{"compound": "VCo₃Se₆", "space_group": "R3̄, no. 148", "method": "SevenNet-0 (machine-learned potential)", "polycrystalline shear modulus in the Voigt-Reuss-Hill approximation [GPa]": 31.04, "polycrystalline Young's modulus (Hill) [GPa]": 80.42, "elastic tensor component C11 [GPa]": 104.5, "elastic tensor component C12 [GPa]": 51.02, "elastic tensor component C13 [GPa]": 45.62, "elastic tensor component C33 [GPa]": 96.87}
{"compound": "MgCd₃Se₃Te", "space_group": "P3m1, no. 156", "method": "PET-OMAD-S+D3(BJ) (machine-learned potential)", "polycrystalline shear modulus in the Voigt-Reuss-Hill approximation [GPa]": 11.94, "polycrystalline Young's modulus (Hill) [GPa]": 33.17, "elastic tensor component C11 [GPa]": 66.25, "elastic tensor component C12 [GPa]": 44.80, "elastic tensor component C13 [GPa]": 37.58, "elastic tensor component C33 [GPa]": 76.84}
{"compound": "ZrNbNi₁₂Sb₂", "space_group": "I4/mmm, no. 139", "method": "PET-OMat-S (machine-learned potential)", "polycrystalline shear modulus in the Voigt-Reuss-Hill approximation [GPa]": 61.98, "polycrystalline Young's modulus (Hill) [GPa]": 165.0, "elastic tensor component C11 [GPa]": 216.9, "elastic tensor component C12 [GPa]": 137.9, "elastic tensor component C13 [GPa]": 128.8, "elastic tensor component C33 [GPa]": 240.9}
{"compound": "NbCrPt₆", "space_group": "P4/mmm, no. 123", "method": "MACE-MPA-0 (machine-learned potential)", "polycrystalline shear modulus in the Voigt-Reuss-Hill approximation [GPa]": 98.26, "polycrystalline Young's modulus (Hill) [GPa]": 259.6, "elastic tensor component C11 [GPa]": 351.4, "elastic tensor component C12 [GPa]": 186.9, "elastic tensor component C13 [GPa]": 189.3, "elastic tensor component C33 [GPa]": 340.2}
{"compound": "Cd₃PbTe₄", "space_group": "P4̄3m, no. 215", "method": "r²SCAN", "polycrystalline shear modulus in the Voigt-Reuss-Hill approximation [GPa]": 3.94, "polycrystalline Young's modulus (Hill) [GPa]": 11.42, "elastic tensor component C11 [GPa]": 43.35, "elastic tensor component C12 [GPa]": 32.35, "elastic tensor component C44 [GPa]": 3.15}
{"compound": "Mg₂Ru₃O₈", "space_group": "C2/m, no. 12", "method": "SevenNet-l3i5 (machine-learned potential)", "remark": "doubtful: the cell is unstable against strain in DFT", "polycrystalline shear modulus in the Voigt-Reuss-Hill approximation [GPa]": 25.42, "polycrystalline Young's modulus (Hill) [GPa]": 71.92, "νH": 0.415, "longitudinal acoustic velocity (polycrystalline average) [km/s]": 5.661, "vt (polycrystal) [km/s]": 2.162, "θD^el [K]": 325.7}
{"compound": "CaZrN₂O₈", "space_group": "P3̄, no. 147", "method": "GGA-PBEsol", "polycrystalline shear modulus in the Voigt-Reuss-Hill approximation [GPa]": 28.63, "polycrystalline Young's modulus (Hill) [GPa]": 73.93, "elastic tensor component C11 [GPa]": 93.08, "elastic tensor component C12 [GPa]": 29.16, "elastic tensor component C13 [GPa]": 45.55}
{"compound": "Ti₃TaMn₄", "space_group": "Fmmm, no. 69", "method": "PET-OMat-S (machine-learned potential)", "polycrystalline shear modulus in the Voigt-Reuss-Hill approximation [GPa]": 65.79, "polycrystalline Young's modulus (Hill) [GPa]": 176.1, "maximum zone-centre vibrational frequency of the computational cell [cm^-1]": 284.3, "energy difference ΔE with respect to the Pmmm ordered configuration [meV per atom]": -3.623, "νH": 0.338, "longitudinal acoustic velocity (polycrystalline average) [km/s]": 5.682}
{"compound": "Ti₅W", "space_group": "Amm2, no. 38", "method": "PET-OMat-S (machine-learned potential)", "polycrystalline shear modulus in the Voigt-Reuss-Hill approximation [GPa]": 31.59, "polycrystalline Young's modulus (Hill) [GPa]": 87.11, "νH": 0.379, "longitudinal acoustic velocity (polycrystalline average) [km/s]": 4.841, "vt (polycrystal) [km/s]": 2.140, "θD^el [K]": 279.8}
{"compound": "Hf₃Co₄Ge₄", "space_group": "Immm, no. 71", "method": "SevenNet-l3i5 (machine-learned potential)", "polycrystalline shear modulus in the Voigt-Reuss-Hill approximation [GPa]": 56.11, "polycrystalline Young's modulus (Hill) [GPa]": 150.8, "νH": 0.344, "longitudinal acoustic velocity (polycrystalline average) [km/s]": 4.675, "vt (polycrystal) [km/s]": 2.282, "θD^el [K]": 310.3}
{"compound": "ZnGe₂O₅", "space_group": "P1̄, no. 2", "method": "MACE-MPA-0+D3(BJ) (machine-learned potential)", "polycrystalline shear modulus in the Voigt-Reuss-Hill approximation [GPa]": 52.35, "polycrystalline Young's modulus (Hill) [GPa]": 132.3, "νH": 0.264, "longitudinal acoustic velocity (polycrystalline average) [km/s]": 5.386, "vt (polycrystal) [km/s]": 3.051, "θD^el [K]": 458.0}
{"compound": "Cu₂HgPbS₃Se", "space_group": "Cc, no. 9", "method": "PET-OMAD-S (machine-learned potential)", "polycrystalline shear modulus in the Voigt-Reuss-Hill approximation [GPa]": 15.97, "polycrystalline Young's modulus (Hill) [GPa]": 44.04, "maximum zone-centre vibrational frequency of the computational cell [cm^-1]": 292.8, "energy difference ΔE with respect to the Cm ordered configuration [meV per atom]": 3.118, "νH": 0.379, "longitudinal acoustic velocity (polycrystalline average) [km/s]": 3.525}
{"compound": "Gd₃Pt₂In₃", "space_group": "P6̄2m, no. 189", "method": "SevenNet-0 (machine-learned potential)", "polycrystalline shear modulus in the Voigt-Reuss-Hill approximation [GPa]": 19.79, "polycrystalline Young's modulus (Hill) [GPa]": 54.60, "elastic tensor component C11 [GPa]": 108.0, "elastic tensor component C12 [GPa]": 74.71, "elastic tensor component C13 [GPa]": 60.68, "elastic tensor component C33 [GPa]": 85.43}
{"compound": "V₂Au₂Al₃Ga", "space_group": "Fmmm, no. 69", "method": "PET-MAD-S 1.6 (machine-learned potential)", "polycrystalline shear modulus in the Voigt-Reuss-Hill approximation [GPa]": 70.94, "polycrystalline Young's modulus (Hill) [GPa]": 183.2, "νH": 0.291, "longitudinal acoustic velocity (polycrystalline average) [km/s]": 5.154, "vt (polycrystal) [km/s]": 2.797, "θD^el [K]": 378.4}
{"compound": "BaPbTa2O6", "space_group": "P4/mmm", "method": "MACE-MPA-0 (machine-learned potential)", "polycrystalline shear modulus in the Voigt-Reuss-Hill approximation [GPa]": 66.74, "polycrystalline Young's modulus (Hill) [GPa]": 177.2, "elastic tensor component C11 [GPa]": 295.9, "elastic tensor component C12 [GPa]": 109.9, "elastic tensor component C13 [GPa]": 108.3, "elastic tensor component C33 [GPa]": 292.7}
{"compound": "BiGa₂FeO₆", "space_group": "R3, no. 146", "system": "on the lattice of BiIn2FeO6", "method": "MACE-MPA-0 (machine-learned potential)", "remark": "doubtful", "polycrystalline shear modulus in the Voigt-Reuss-Hill approximation [GPa]": 28.75, "polycrystalline Young's modulus (Hill) [GPa]": 78.78, "νH": 0.370, "longitudinal acoustic velocity (polycrystalline average) [km/s]": 4.753, "vt (polycrystal) [km/s]": 2.157, "θD^el [K]": 304.5}